First-principles data

* Y<sub>2</sub>GeCl<sub>2</sub> in P-3m1, trigonal, 2D sheet, 2 monolayers: r2SCAN+rVV10 electron affinity 4.13 eV
* Ta<sub>2</sub>PtPd<sub>4</sub> in C2/m, monoclinic, (1 0 0) surface, 8.9 Å thin film: HSEsol+SOC theoretical band gap 0.00 eV